Simulation summary

| formula | symmetry | case | method | remark | result |
|---|---|---|---|---|---|
| (0001) hexagonal Mg3N5Y3 surface | #194 | - | DFT-r2SCAN | may be polar | surface energy per unit area 1.75 J m⁻² |
| (211) cubic Be4Cu3Ni surface | #229 | no spin | DFT-r2SCAN | - | surface energy per unit area 2.25 J m⁻² |
| tetragonal AgN4Pa3S2 | #119 | - | DFT-HSE06 | - | formation enthalpy -1.76 eV/atom |
| hexagonal Ge2Ir2LiSn | #194 | - | DFT-PBEsol | - | volume per atom 15.6 Å³ per atom |